Calculations on PdTeS (P3m1) with r2SCAN+rVV10 yield an exfoliation energy of 46.9 meV/Å² and an exfoliation energy without the dispersion term of 24.9 meV/Å².
With r²SCAN, we obtain for Mn3N (I4/mmm) a net moment of 0.00 μB/atom.
With r²SCAN, we obtain for a (120)-oriented surface of PtNiSi2 (Pmn21) (no spin) a surface energy of 1.53 J/m2.
Calculations on PtFe2Ge (P4/mmm) with r²SCAN yield a density of 11.58 g/cm³, a cohesive energy of 4.89 eV/atom and a states at Fermi level of 0.587 per eV per atom.
Calculations on HfCaO3 (R-3) with HSE yield a calculated least direct gap of 6.76 eV.
With r²SCAN, we obtain for Li3NaGeO4 (I41/a) a density of 3.11 g/cm³, an energy above competing phases of -5 meV/atom and a cohesive energy of 4.42 eV/atom.
Calculations on hexagonal Li2O2 with r²SCAN yield an energy of formation of -1.53 eV/atom. Experimentally, Li2O2 (P63/mmc) has a formation enthalpy of -632.62 kJ/mol, or -1.6392 eV/atom (hexagonal, 298 K).
Calculations on CrFe8Ba7As16O44 (Pm) with r2SCAN+U yield a shear modulus of 33 GPa and a Young's modulus of 84 GPa.
Calculations on LaY2In3O9 (P63cm) with HSE yield a volume of 14.5 Å³/atom.
With HSE, we obtain for molybdenite (MoS2) (P63/mmc) a calculated least direct gap of 2.08 eV.
Calculations on ZrBa6O8 (Fm-3m) with r²SCAN yield a density of 5.54 g/cm³, an energy above competing phases of 57 meV/atom and a cohesive energy of 5.70 eV/atom.
With r2SCAN+U+rVV10, we obtain for MoSiO5 (P4/n) a net moment of 0.00 μB/atom.